Calculated properties

* Zn2SnS4 in I-42m: r2SCAN meta-GGA one-dimensional r.m.s. amplitude of vibration of zinc atoms at 0 K 0.049 Å, one-dimensional r.m.s. amplitude of vibration of tin atoms at 0 K 0.039 Å, one-dimensional r.m.s. amplitude of vibration of sulfur atoms at 0 K 0.052 Å
* ZnScGaO4 in Imma: r2SCAN meta-GGA one-dimensional r.m.s. amplitude of vibration of zinc atoms at 0 K 0.041 Å, one-dimensional r.m.s. amplitude of vibration of scandium atoms at 0 K 0.041 Å, one-dimensional r.m.s. amplitude of vibration of gallium atoms at 0 K 0.037 Å, one-dimensional r.m.s. amplitude of vibration of oxygen atoms at 0 K 0.052 Å
* KPuO2(CO3) in P63/mmc, #194: r2SCAN meta-GGA one-dimensional r.m.s. amplitude of vibration of potassium atoms at 0 K 0.065 Å, one-dimensional r.m.s. amplitude of vibration of plutonium atoms at 0 K 0.030 Å, one-dimensional r.m.s. amplitude of vibration of carbon atoms at 0 K 0.054 Å, one-dimensional r.m.s. amplitude of vibration of oxygen atoms at 0 K 0.065 Å
* Fe4O5 in Cmcm: r2SCAN+U one-dimensional r.m.s. amplitude of vibration of iron atoms at 0 K 0.041 Å, one-dimensional r.m.s. amplitude of vibration of oxygen atoms at 0 K 0.055 Å
* AgMg2F5 in Cmcm, #63: r2SCAN meta-GGA one-dimensional r.m.s. amplitude of vibration of silver atoms at 0 K 0.048 Å, one-dimensional r.m.s. amplitude of vibration of magnesium atoms at 0 K 0.051 Å, one-dimensional r.m.s. amplitude of vibration of fluorine atoms at 0 K 0.063 Å
* LaYCu2O2Se2 in P4mm, #99: r2SCAN meta-GGA one-dimensional r.m.s. amplitude of vibration of lanthanum atoms at 0 K 0.033 Å, one-dimensional r.m.s. amplitude of vibration of yttrium atoms at 0 K 0.037 Å, one-dimensional r.m.s. amplitude of vibration of copper atoms at 0 K 0.059 Å, one-dimensional r.m.s. amplitude of vibration of oxygen atoms at 0 K 0.055 Å, one-dimensional r.m.s. amplitude of vibration of selenium atoms at 0 K 0.044 Å
* Hf3GaC in Cmcm: r2SCAN meta-GGA one-dimensional r.m.s. amplitude of vibration of hafnium atoms at 0 K 0.029 Å, one-dimensional r.m.s. amplitude of vibration of gallium atoms at 0 K 0.040 Å, one-dimensional r.m.s. amplitude of vibration of carbon atoms at 0 K 0.052 Å
* full-Heusler Co2MnGa: r2SCAN meta-GGA one-dimensional r.m.s. amplitude of vibration of cobalt atoms at 0 K 0.038 Å, one-dimensional r.m.s. amplitude of vibration of manganese atoms at 0 K 0.038 Å, one-dimensional r.m.s. amplitude of vibration of gallium atoms at 0 K 0.037 Å
* hexagonal MnPtGa: r2SCAN meta-GGA one-dimensional r.m.s. amplitude of vibration of manganese atoms at 0 K 0.045 Å, one-dimensional r.m.s. amplitude of vibration of platinum atoms at 0 K 0.033 Å, one-dimensional r.m.s. amplitude of vibration of gallium atoms at 0 K 0.043 Å
* KCaF3 in Pnma: r2SCAN meta-GGA one-dimensional r.m.s. amplitude of vibration of potassium atoms at 0 K 0.065 Å, one-dimensional r.m.s. amplitude of vibration of calcium atoms at 0 K 0.048 Å, one-dimensional r.m.s. amplitude of vibration of fluorine atoms at 0 K 0.075 Å
* calcium titanate-type magnesium aluminum oxide: r2SCAN meta-GGA one-dimensional r.m.s. amplitude of vibration of magnesium atoms at 0 K 0.052 Å, one-dimensional r.m.s. amplitude of vibration of aluminum atoms at 0 K 0.042 Å, one-dimensional r.m.s. amplitude of vibration of oxygen atoms at 0 K 0.049 Å
* orthorhombic potassium thioantimonate: r2SCAN+rVV10 one-dimensional r.m.s. amplitude of vibration of potassium atoms at 0 K 0.070 Å, one-dimensional r.m.s. amplitude of vibration of antimony atoms at 0 K 0.041 Å, one-dimensional r.m.s. amplitude of vibration of sulfur atoms at 0 K 0.062 Å